DFT results

## RbNa₂TaP₈ (P4/nnc)
r²SCAN+rVV10 results
ΔHf: -0.39 eV atom⁻¹

## CeThO₄ (I4₁/amd)
HSE06 results
ΔHf: -3.74 eV atom⁻¹